According to r²SCAN, of the electrons alone, at long wavelengths, Li2Si6O13 (Cc) has a double refraction of 0.019 and a refractive index of 1.488.